Computed values

Sr2Ag (space group Pnnm), at 4 GPa by PET-OMat-S (machine-learned potential) (remark: without LO-TO splitting) → highest zone-center phonon frequency 160 cm⁻¹
LuScTe2BrCl (space group Pmm2), -3% biaxial strain in the (001) plane by PET-OMAD-S+D3(BJ) (machine-learned potential) (remark: without LO-TO splitting) → highest zone-center phonon frequency 293 cm⁻¹